Simulation summary

Formula; Symmetry; Method; Result
CaAgSn2; P4/mmm, tetragonal; r2SCAN; "plasma frequency 7.00 eV; rms Fermi velocity 11.1 ×10⁵ m/s; resistivity times mean free path 11.6 ×10⁻¹⁶ Ω m²; lowest plasma frequency 5.93 eV; highest plasma frequency 7.48 eV; resistivity times mean free path along best axis 10.7 ×10⁻¹⁶ Ω m²"
Ca3LaIr2; C2/m, monoclinic; r2SCAN; "plasma frequency 2.33 eV; rms Fermi velocity 3.17 ×10⁵ m/s; resistivity times mean free path 31.7 ×10⁻¹⁶ Ω m²; lowest plasma frequency 2.14 eV; highest plasma frequency 2.64 eV; resistivity times mean free path along best axis 26.8 ×10⁻¹⁶ Ω m²"
Y3RhPd2Sn3; P-62m, hexagonal; r2SCAN; "plasma frequency 3.14 eV; rms Fermi velocity 4.56 ×10⁵ m/s; resistivity times mean free path 23.5 ×10⁻¹⁶ Ω m²; lowest plasma frequency 2.12 eV; highest plasma frequency 4.53 eV; resistivity times mean free path along best axis 11.9 ×10⁻¹⁶ Ω m²"
MoNi6Cu; P4/mmm; r2SCAN; "plasma frequency 2.79 eV; rms Fermi velocity 2.20 ×10⁵ m/s; resistivity times mean free path 16.8 ×10⁻¹⁶ Ω m²; lowest plasma frequency 2.14 eV; highest plasma frequency 3.07 eV; resistivity times mean free path along best axis 14.8 ×10⁻¹⁶ Ω m²"
SrCuZn2Ga; Imm2; r2SCAN; "plasma frequency 5.71 eV; rms Fermi velocity 7.17 ×10⁵ m/s; resistivity times mean free path 11.7 ×10⁻¹⁶ Ω m²; lowest plasma frequency 4.94 eV; highest plasma frequency 6.08 eV; resistivity times mean free path along best axis 9.96 ×10⁻¹⁶ Ω m²"
TiCuAuIn; F-43m, cubic; r2SCAN; "plasma frequency 3.65 eV; rms Fermi velocity 4.44 ×10⁵ m/s; resistivity times mean free path 17.2 ×10⁻¹⁶ Ω m²"
CaZrIr4Si4; P4/mmm, tetragonal; r2SCAN; "plasma frequency 3.31 eV; rms Fermi velocity 5.49 ×10⁵ m/s; resistivity times mean free path 26.3 ×10⁻¹⁶ Ω m²; lowest plasma frequency 3.24 eV; highest plasma frequency 3.35 eV; resistivity times mean free path along best axis 26.1 ×10⁻¹⁶ Ω m²"
Pd6Cu5Al; Cmmm, orthorhombic; r2SCAN; "plasma frequency 5.41 eV; rms Fermi velocity 8.38 ×10⁵ m/s; resistivity times mean free path 14.4 ×10⁻¹⁶ Ω m²; lowest plasma frequency 5.33 eV; highest plasma frequency 5.52 eV; resistivity times mean free path along best axis 13.7 ×10⁻¹⁶ Ω m²"